{"formula": "a-GaZnO (Ga:Zn = 2:1)", "case": "O atom (bonded to 2 Ga and 1 Zn at 1.83 to 1.97 Å) (the lower in coupling of 2 such), defect-free, melt-quenched sample 4", "xc": "r²SCAN", "remark": "such values missed their lab check; a learned potential made the glass", "¹⁷O QCC (C_Q) [MHz]": 4.67, "quadrupolar asymmetry": 0.79}
{"formula": "a-InGaO (In:Ga = 1:5)", "case": "O atom (bonded to 3 Ga; 2.46 Å from the defect) at an O vacancy (charge 0; the missing O was bonded to 3 Ga; nearest metals Ga at 1.9 Å, Ga at 2.2 Å, Ga at 2.4 Å, Ga at 2.6 Å and Ga at 3.9 Å)", "xc": "LAK on r2SCAN geometries", "remark": "such values missed their lab check; a learned potential made the glass", "¹⁷O QCC (C_Q) [MHz]": 4.53}
{"formula": "amorphous InGaZnO4 cooled from the melt at 3 K/ps", "case": "O atom (bonded to 2 In and 1 Ga; 2.50 Å from the defect) at an O vacancy holding one H (charge -1; as H on metal; the missing O was bonded to 2 In and 2 Zn; nearest metals In at 1.7 Å, Zn at 1.9 Å, In at 2.1 Å, Zn at 2.4 Å and Ga at 3.4 Å)", "xc": "r²SCAN", "remark": "such values missed their lab check; a learned potential made the glass; it may ionize in a larger cell; metals trap two of the electrons, and in HSE06 such forms are almost never as stable as charge +1", "¹⁷O QCC (C_Q) [MHz]": 5.42, "quadrupolar asymmetry": 0.11}
{"formula": "a-GaZnO (Ga:Zn = 1:5)", "case": "O atom (bonded to 4 Zn at 1.90 to 2.10 Å), defect-free, melt-quenched sample 4", "xc": "r²SCAN", "remark": "such values missed their lab check; a learned potential made the glass", "¹⁷O QCC (C_Q) [MHz]": 2.63, "quadrupolar asymmetry": 0.31}
{"formula": "a-GaZnO (Ga:Zn = 1:1)", "case": "O atom (bonded to 2 Ga and 1 Zn at 1.84 to 1.97 Å) (the higher in coupling of 2 such), defect-free, melt-quenched sample 5", "xc": "r²SCAN", "remark": "such values missed their lab check; a learned potential made the glass", "¹⁷O QCC (C_Q) [MHz]": 4.89, "quadrupolar asymmetry": 0.14}
{"formula": "amorphous indium gallium zinc oxide with an atomic ratio of In:Ga:Zn = 1:3:6", "case": "O atom (bonded to 2 Ga and 1 Zn at 1.85 to 2.02 Å) (the lower in coupling of 2 such), defect-free, melt-quenched sample 5", "xc": "r²SCAN", "remark": "such values missed their lab check; a learned potential made the glass; the sign means little, as η is near 1", "¹⁷O QCC (C_Q) [MHz]": 3.22, "quadrupolar asymmetry": 0.98}
{"formula": "Ga2O3 in the amorphous phase", "case": "O atom (bonded to 3 Ga at 1.84 to 2.00 Å) (the 3rd highest in coupling of 3 such), defect-free, melt-quenched sample 6", "xc": "HSE06 on r2SCAN geometries", "remark": "such values missed their lab check; a learned potential made the glass", "¹⁷O QCC (C_Q) [MHz]": 5.25}
{"formula": "amorphous In-Ga-Zn oxide (In:Ga:Zn = 2:3:1)", "case": "O atom (bonded to 1 Ga and 3 Zn at 1.89 to 2.11 Å), defect-free, quenched sample 6", "xc": "HSE06 on r2SCAN geometries", "remark": "such values missed their lab check; a learned potential made the glass", "¹⁷O QCC (C_Q) [MHz]": 2.77}
{"formula": "a-InZnO (In:Zn = 5:1)", "case": "O atom (bonded to 2 In and 1 Zn; 3.15 Å from the defect) at an O vacancy holding one H (charge +1; as H on metal; the missing O was bonded to 4 In; nearest metals In at 2.0 Å, In at 2.4 Å, In at 2.4 Å, In at 2.9 Å and In at 3.4 Å)", "xc": "LAK on r2SCAN geometries", "remark": "such values missed their lab check; a learned potential made the glass", "¹⁷O QCC (C_Q) [MHz]": 4.94}
{"formula": "a-GaZnO (Ga:Zn = 5:1)", "case": "O atom (bonded to 3 Ga; 3.01 Å from the defect) at an O vacancy (charge +2; the missing O was bonded to 3 Ga; nearest metals Ga at 1.8 Å, Ga at 2.4 Å, Ga at 2.6 Å, Ga at 2.9 Å and Ga at 3.3 Å)", "xc": "r²SCAN", "remark": "such values missed their lab check; a learned potential made the glass; includes a lasting rearrangement of the glass", "¹⁷O QCC (C_Q) [MHz]": 6.95, "quadrupolar asymmetry": 0.34}
{"formula": "amorphous indium gallium zinc oxide with an atomic ratio of In:Ga:Zn = 3:2:1", "case": "O atom (bonded to 3 In and 1 Zn; 3.31 Å from the defect) at interstitial H (charge -1; as H on metal; nearest metals Zn at 1.6 Å, In at 1.9 Å, In at 2.8 Å, Ga at 3.1 Å and In at 3.4 Å)", "xc": "HSE06 on r2SCAN geometries", "remark": "such values missed their lab check; a learned potential made the glass; usually not the lowest form at this charge; includes a lasting rearrangement of the glass", "¹⁷O QCC (C_Q) [MHz]": 2.35}
{"formula": "a-InGaO (In:Ga = 1:2)", "case": "O atom (bonded to 2 In and 2 Ga; to 2 In and 1 Ga without the defect; 2.49 Å from the defect) at interstitial H (charge -1; as H on metal; nearest metals Ga at 1.7 Å, In at 1.9 Å, Ga at 3.0 Å, Ga at 3.3 Å and In at 3.3 Å)", "xc": "r²SCAN", "remark": "such values missed their lab check; a learned potential made the glass; usually not the lowest form at this charge", "¹⁷O QCC (C_Q) [MHz]": 4.64, "quadrupolar asymmetry": 0.24}